Simulation summary

1. Zr in place of one Co atom 0.2 Å below the Al/Co-terminated CoAl(110) surface: rev-vdW-DF2 perpendicular height of zirconium measured from the outermost atoms of the clean surface 0.56 Å, Zr displacement from the ideal lattice site 0.76 Å, minimum Zr–Al interatomic distance 2.69 Å, minimum Zr–Co interatomic distance 2.84 Å, atoms-in-molecules (AIM) charge of zirconium 0.79 e, maximum displacement of the host atoms 0.22 Å
2. Zr in place of one Al atom in the top plane of the Al-terminated Al3Ti(110) surface: rev-vdW-DF2 perpendicular height of zirconium measured from the outermost atoms of the clean surface 0.30 Å, Zr displacement from the ideal lattice site 0.30 Å, minimum Zr–Al interatomic distance 2.81 Å, minimum Zr–Ti interatomic distance 2.96 Å, atoms-in-molecules (AIM) charge of zirconium 0.53 e, maximum displacement of the host atoms 0.10 Å